Computed values

DFT-r2SCAN gives monoclinic Mg$_2$Pb$_2$Se$_3$Te (No. 8) a CBM effective mass of 0.30 m_e.
PBEsol+D3 predicts that tetragonal Al$_4$P$_2$AsSb (No. 82) (remark: doubtful) has a CBM effective mass of 0.26 m_e.
SCAN predicts that tetragonal SrPb$_3$O$_4$ (No. 107) has a CBM effective mass of 0.43 m_e.
MN12-L predicts that orthorhombic MgBeC$_4$ (No. 65) has a CBM effective mass of 0.47 m_e.
DFT-r2SCAN predicts that orthorhombic gallium orthovanadate (GaVO$_4$) (No. 63) (remark: doubtful) has a CBM effective mass of 3.37 m_e.
DFT-PBEsol gives orthorhombic Sr$_2$HfS$_4$ (No. 55) a CBM effective mass of 0.52 m_e.
HLE16 predicts that orthorhombic SnSi$_5$C$_6$ (No. 21) has a CBM effective mass of 0.35 m_e.
OFR2 predicts that In2MnMgF6 (Fm-3m) has a CBM effective mass of 0.41 m_e.
AK13 predicts that monoclinic CsHSe (No. 6) has a CBM effective mass of 0.61 m_e.
OFR2 predicts that tetragonal MgCu$_2$SiTe$_4$ (No. 121) (remark: doubtful) has a CBM effective mass of 0.33 m_e.
SCAN gives tetragonal Ba$_4$H$_4$IBr$_3$ (No. 107) a CBM effective mass of 0.52 m_e.
AM05 predicts that orthorhombic Ga$_3$Al$_3$P$_4$As$_2$ (No. 25) (remark: doubtful) has a CBM effective mass of 0.35 m_e.
rVV10 gives rhombohedral SnGe$_3$O$_6$ (No. 146) (remark: doubtful) a CBM effective mass of 1.41 m_e.
DFT-r2SCAN gives tetragonal CsKRb$_2$Mg$_4$Sb$_4$ (No. 107) a CBM effective mass of 0.30 m_e.
DFT-r2SCAN gives rhombohedral Al$_5$As$_2$P$_3$ (No. 160) a CBM effective mass of 0.33 m_e.
r2SCAN+D3(BJ)-ATM gives tetragonal Ga$_2$Se$_5$ (No. 87) a CBM effective mass of 0.24 m_e.